Computed values

optB86b-vdW on r2SCAN geometries predicts that vacancy-mediated Ca diffusion in molybdenum mononitride in Pnma (on the Mo site, paired with a V_Mo, axes b < c < a, rich limits from the pure elements or spontaneous vacancy formation, competing phases ignored) (remark: the same calculation in r2SCAN missed its lab check; the perfect host can distort, which makes this less sure; a structure wasn't relaxed in its final electronic state; diffusion in real samples may be far faster) has a Mo-rich activation energy for diffusion via equilibrium vacancies of 3.74 eV and a N-rich activation energy for diffusion via equilibrium vacancies of 2.67 eV.
RPBE on r2SCAN geometries predicts that vacancy-mediated Co diffusion in trimolybdenum silicide in Pm3̄n (substitutional on the Mo site, paired with a Mo vacancy, chemical potentials limited by the elemental phases or spontaneous vacancy formation, competing compounds neglected) (remark: the same calculation in r2SCAN missed its lab check; an upper bound; diffusion in real samples may be far faster) has a Mo-rich activation energy for diffusion via equilibrium vacancies of 3.74 eV and a Si-rich activation energy for diffusion via equilibrium vacancies of 3.34 eV.
RPBE on r2SCAN geometries gives vacancy-mediated Sn diffusion in rhodium silicide in Pnma (Si sublattice, paired with V_Si, lattice parameters b < a < c, rich limits at the elemental references or the onset of spontaneous vacancy formation, other compounds not considered) (remark: the same calculation in r2SCAN missed its lab check; diffusion in real samples may be far faster) a Rh-rich activation energy for diffusion via equilibrium vacancies of 2.20 eV and a Si-rich activation energy for diffusion via equilibrium vacancies of 3.78 eV.
RPBE on r2SCAN geometries predicts that Bi migration by the vacancy mechanism in HfB2 in P6/mmm (on Hf's site, paired with a vacancy of Hf, rich limits set by the pure elements or spontaneous vacancies, ignoring other compounds) (remark: the same calculation in r2SCAN missed its lab check; may not be converged with the cell's size; an upper bound; diffusion in real samples may be far faster) has a Hf-rich activation energy for diffusion via equilibrium vacancies of 9.56 eV and a B-rich activation energy for diffusion via equilibrium vacancies of 6.63 eV.
r²SCAN gives Bi migration by the vacancy mechanism in TaSi2 in P6222 (on Si's site, paired with a vacancy of Si, rich limits set by the pure elements or spontaneous vacancies, ignoring other compounds) (remark: this method missed its lab check; diffusion in real samples may be far faster) a Ta-rich activation energy for diffusion via equilibrium vacancies of 1.78 eV and a Si-rich activation energy for diffusion via equilibrium vacancies of 2.47 eV.
PBEsol on r2SCAN geometries gives vacancy-mediated Nb diffusion in platinum dialuminide in Fm3̄m (substitutional on the Al site, paired with an Al vacancy, chemical potentials limited by the elemental phases or spontaneous vacancy formation, competing compounds neglected) (remark: the same calculation in r2SCAN missed its lab check; diffusion in real samples may be far faster) a Pt-rich activation energy for diffusion via equilibrium vacancies of 2.27 eV and an Al-rich activation energy for diffusion via equilibrium vacancies of 3.57 eV.
RPBE on r2SCAN geometries predicts that Li migration by the vacancy mechanism in W in Pm-3n (on W's site, paired with a vacancy of W) (remark: the same calculation in r2SCAN missed its lab check on differences between solutes) has an Ea for diffusion, equilibrium cv of 5.76 eV and a Q at fixed vacancy concentration of 2.30 eV.
RPBE on r2SCAN geometries predicts that vacancy-mediated Ru diffusion in rhodium aluminide in Pm3̄m (substitutional on the Rh site, paired with a Rh vacancy, chemical potentials limited by the elemental phases or spontaneous vacancy formation, competing compounds neglected) (remark: the same calculation in r2SCAN missed its lab check; diffusion in real samples may be far faster) has a Rh-rich activation energy for diffusion via equilibrium vacancies of 5.33 eV and an Al-rich activation energy for diffusion via equilibrium vacancies of 3.75 eV.
r²SCAN gives vacancy-mediated Zr diffusion in Ti₂AlC in P6₃/mmc (replacing aluminum, with an aluminum-site vacancy as its partner) (remark: this method missed its lab check; an upper bound; diffusion in real samples may be far faster) a Q with thermal equilibrium vacancies (relative to bulk Al) of 3.92 eV.
RPBE on r2SCAN geometries predicts that vacancy-mediated Sb diffusion in RuTi in Pm3̄m (substitutional on the Ru site, paired with a Ru vacancy, chemical potentials limited by the elemental phases or spontaneous vacancy formation, competing compounds neglected) (remark: the same calculation in r2SCAN missed its lab check; a structure wasn't relaxed in its final electronic state; an upper bound; diffusion in real samples may be far faster) has a Ru-rich activation energy for diffusion via equilibrium vacancies of 6.19 eV and a Ti-rich activation energy for diffusion via equilibrium vacancies of 4.71 eV.
optB86b-vdW on r2SCAN geometries predicts that vacancy-mediated Cr diffusion in niobium disilicide in P6₂22 (substitutional on the Nb site, paired with a Nb vacancy, chemical potentials limited by the elemental phases or spontaneous vacancy formation, competing compounds neglected) (remark: the same calculation in r2SCAN missed its lab check; an upper bound; diffusion in real samples may be far faster) has a Nb-rich activation energy for diffusion via equilibrium vacancies of 8.14 eV and a Si-rich activation energy for diffusion via equilibrium vacancies of 6.54 eV.
optB86b-vdW on r2SCAN geometries gives vacancy-mediated La diffusion in Ru₂Al₃ in I4/mmm (substitutional on the Ru site, paired with a Ru vacancy, chemical potentials limited by the elemental phases or spontaneous vacancy formation, competing compounds neglected) (remark: the same calculation in r2SCAN missed its lab check; diffusion in real samples may be far faster) a Ru-rich activation energy for diffusion via equilibrium vacancies of 4.60 eV and an Al-rich activation energy for diffusion via equilibrium vacancies of 2.92 eV.
PBEsol on r2SCAN geometries gives vacancy-mediated Cd diffusion in dinickel silicide in Pnma (Ni sublattice, paired with V_Ni, lattice parameters b < a < c, rich limits at the elemental references or the onset of spontaneous vacancy formation, other compounds not considered) (remark: the same calculation in r2SCAN missed its lab check; diffusion in real samples may be far faster) a Ni-rich activation energy for diffusion via equilibrium vacancies of 2.37 eV and a Si-rich activation energy for diffusion via equilibrium vacancies of 1.43 eV.
PBEsol on r2SCAN geometries gives vacancy-mediated K diffusion in hafnium nitride in Fm3̄m (substitutional on the Hf site, paired with a Hf vacancy, chemical potentials limited by the elemental phases or spontaneous vacancy formation, competing compounds neglected) (remark: the same calculation in r2SCAN missed its lab check; diffusion in real samples may be far faster) a Hf-rich activation energy for diffusion via equilibrium vacancies of 6.40 eV and a N-rich activation energy for diffusion via equilibrium vacancies of 4.50 eV.
PBEsol on r2SCAN geometries gives Ru migration by the vacancy mechanism in NbAl3 in I4/mmm (starting from Ru on Al's site and a vacancy of Al, whose lowest pair has Ru moved to Nb's site, rich limits set by the pure elements or spontaneous vacancies, ignoring other compounds) (remark: the same calculation in r2SCAN missed its lab check; diffusion in real samples may be far faster) a Nb-rich activation energy for diffusion via equilibrium vacancies of 2.88 eV and an Al-rich activation energy for diffusion via equilibrium vacancies of 3.45 eV.
PBEsol on r2SCAN geometries predicts that Ir migration by the vacancy mechanism in ZrB2 in P6/mmm (on Zr's site, paired with a vacancy of Zr, rich limits set by the pure elements or spontaneous vacancies, ignoring other compounds) (remark: the same calculation in r2SCAN missed its lab check; may not be converged with the cell's size; diffusion in real samples may be far faster) has a Zr-rich activation energy for diffusion via equilibrium vacancies of 9.97 eV and a B-rich activation energy for diffusion via equilibrium vacancies of 6.72 eV.